Computed values

Within transition-state theory on r2SCAN+rVV10, bis(cyclopentadienyl)ruthenium adsorbed on Si-H/NH-terminated β-Si3N4(0001) (6.0 and 6.0 nm⁻², respectively) (cell footprint 1.50 nm²) (remark: not checked against measurements) is found to have an Arrhenius parameter E_a of molecular desorption at 250 °C of 0.52 eV, a log10 of the prefactor of molecular desorption in s⁻¹ at 250 °C of 16.7, a base-10 logarithm of the rate constant for desorption of the intact molecule in s⁻¹ at 150 °C of 10.4, a base-10 logarithm of the rate constant for desorption of the intact molecule in s⁻¹ at 250 °C of 11.6, a base-10 logarithm of the rate constant for desorption of the intact molecule in s⁻¹ at 350 °C of 12.4 and a base-10 logarithm of the rate constant for desorption of the intact molecule in s⁻¹ at 450 °C of 13.0.